Calculated properties

PET-OMat-S (machine-learned potential) predicts that Y4N2S2Se (C2/m) has a volume of 22.0 Å³/atom. hybrid DFT (HSE06) predicts that Ti2AlSb3 (P-4m2) has a density of states within about 0.2 eV of the Fermi level of 0.359 states/eV per atom.